{"compound": "cubic BaFeO3", "space_group": "Pm-3m", "system": "Cd substituting for Fe, 1 in 7", "method": "r2SCAN", "lattice constant a [Å]": 4.005, "mean distance from the doped site to its 6 nearest neighbours [Å]": 2.253, "change in volume per atom [%]": 5.074}
{"compound": "CrSi4P4", "space_group": "P1", "method": "PBEsol", "lattice constant a [Å]": 4.931, "lattice constant b [Å]": 5.614, "lattice constant c [Å]": 6.157}
{"compound": "Ba6RhPd2Au", "space_group": "R3", "system": "Pt_Rh, 1 in 4", "method": "r2SCAN", "lattice constant a [Å]": 7.925, "lattice constant c [Å]": 21.77, "mean distance from the doped site to its 7 nearest neighbours [Å]": 3.215, "change in volume per atom [%]": 0.892}
{"compound": "Ba2ZrFeO6", "space_group": "I4/mmm", "method": "r2SCAN", "lattice constant a [Å]": 5.749, "lattice constant c [Å]": 8.130}
{"compound": "Co2AlSi", "space_group": "Fm-3m", "system": "As substituting for Si, 1 in 8", "method": "r2SCAN", "lattice constant a [Å]": 5.589, "mean distance from the doped site to its 8 nearest neighbours [Å]": 2.429, "change in volume per atom [%]": 1.050}
{"compound": "La2Cu3AuAs4", "space_group": "C222", "system": "Zn_Cu (4-fold site), 1 in 9", "method": "r2SCAN", "lattice constant a [Å]": 6.342, "lattice constant b [Å]": 6.326, "lattice constant c [Å]": 9.691, "mean distance from the doped site to its 4 nearest neighbours [Å]": 2.674, "change in volume per atom [%]": 0.851}
{"compound": "Mo3ReS4Se4", "space_group": "Imm2", "method": "r2SCAN+rVV10", "lattice constant a [Å]": 3.222, "lattice constant b [Å]": 25.53, "lattice constant c [Å]": 5.631}
{"compound": "TiIrCoAl", "space_group": "P4mm", "system": "Cu_Ir, 1 in 8", "method": "r2SCAN", "lattice constant a [Å]": 3.009, "lattice constant c [Å]": 5.814, "mean distance from the doped site to its 14 nearest neighbours [Å]": 2.765, "change in volume per atom [%]": -0.268}